Calculated properties

| Compound | Symmetry | Case | Theory | Remark | Surface energy γ [J m-2] |
|---|---|---|---|---|---|
| Mn2Fe2AlB4 | Immm | (010) surface | r2SCAN | - | 2.01 |
| RbCdInBi2 | P21/m | (010) surface | r²SCAN+rVV10 | - | 0.39 |
| Zr$_4$CoPd$_4$Pb$_4$ | P-43m | (1 0 0) face | r2SCAN | - | 1.37 |
| BiInO$_3$ | Pbam | (1 2 1) face | r2SCAN | - | 0.88 |
| Ba4TaV3O12 | Immm | (211) surface | r2SCAN | - | 0.99 |
| As2 Cr1 V1 Zr2 | Pmc2_1, no. 26 | (121) surface | r2SCAN | - | 1.63 |
| La$_2$Be$_2$GeSi | P-6m2 | (10-13) face | r2SCAN | - | 1.33 |
| Ge$_5$Si$_3$O$_{16}$ | Cmmm | (1 0 0) face | r2SCAN | - | 1.20 |
| BeB$_{12}$N$_2$ | R-3m | (10-14) face | r2SCAN | - | 3.27 |
| Cs2PtHg | P-3m1 | (02-21) surface | r2SCAN | - | 0.28 |
| Mg$_4$V$_7$Tc$_5$O$_{24}$ | R3 | (11-20) face | r2SCAN | - | 1.52 |
| Fe$_5$AlB$_2$ | I4/mcm | (1 0 2) face | r2SCAN | - | 2.26 |
| Zn$_2$BeIn$_4$Te$_9$ | C2 | (4 2 -3) face | r²SCAN+rVV10 | - | 0.48 |
| LiYZn$_2$S$_4$ | P-3m1 | (01-14) face | r²SCAN+rVV10 | - | 0.62 |
| MgGaAsPo | R3m | (01-18) surface | r2SCAN | - | 0.30 |
| Ag$_3$Ni$_2$O$_6$ | P6$_3$/mcm | (11-21) face | r2SCAN | - | 0.55 |
| AlBO$_3$ | C2/c | (1 0 0) face | r2SCAN | - | 1.07 |
| (131) Li2YMn2Zr2N6H surface | Cm | - | r2SCAN | - | 1.05 |
| Sc$_3$Co$_3$GaGe$_2$ | P-62m | (11-20) face | r2SCAN | - | 1.93 |
| HfCo$_3$ | R-3m | (10-17) face | r2SCAN | - | 2.52 |
| V$_6$Fe$_{12}$Ga$_5$Ge | Pmmm | (0 1 1) face | r2SCAN | - | 2.21 |
| Cs10MoAs14O3SI2 | P1 | (01-1) surface | r²SCAN+rVV10 | - | 0.21 |
| BaTmCuFeO5 | P4mm | (101) surface | r²SCAN+U | - | 1.08 |
| rutile NbO$_2$ | - | (1 1 0) face | r2SCAN | - | 1.10 |
| LiMnP | P-62m | (11-21) surface | r2SCAN | - | 0.75 |
| ScNiAl$_2$ | Cmcm | (0 1 0) face, spin-unpolarized | r2SCAN | - | 1.64 |
| TaNb$_7$Mn$_{16}$Sn$_8$ | F-43m | (3 1 1) face | r2SCAN | - | 1.44 |
| In$_2$TeS$_2$ | I4$_1$md | (1 0 1) face | r²SCAN+rVV10 | may be polar | 0.58 |
| Th$_2$HfO$_6$ | Pbcn | (1 1 0) face | r2SCAN | - | 1.30 |
| Ba$_2$Fe$_2$O$_5$ | P1 | (0 1 1) face | r2SCAN | - | 0.84 |
| YPtAl | P-6m2 | (10-12) surface | r2SCAN | - | 1.30 |
| Sc$_2$Au$_4$ZnAl | P4/mmm | (2 1 1) face | r2SCAN | perhaps lowered by a distortion | 1.26 |